Simulation summary

C19H15FeNO3 (P-1) | r²SCAN+rVV10 shifted to the HSE06 gap | calculated optical absorption onset relative to Eg: 0.09 eV | direct-transition absorption onset at α = 10 × 10⁴ cm⁻¹: 3.32 eV | α at 589 nm (direct transitions only): 0.00 per μm | ideal solar cell efficiency for a 0.5 μm thick absorber with direct absorption only: 6.1 %
Tb3CuGeSe7 (P63) | DFT (r2SCAN) (remark: 4f levels left out) | slope of Eg versus pressure: 15.9 meV/GPa | calculated change in band gap per unit volumetric strain: -0.87 eV | calculated direct-gap volume deformation potential aV: -0.97 eV | inverse volume compressibility: 54.4 GPa